First-principles data

1. COOH on the DMBD-covered Ru(0001) surface (1.3 DMBD nm⁻²), 1.59 nm² cell, dmbd: 2,3-dimethylbutadiene: rev-vdW-DF2 (remark: this method missed its lab check on clean surfaces; the clean surface's cell may differ in width) adsorption energy penalty vs. the clean surface (positive = weaker binding) -0.22 eV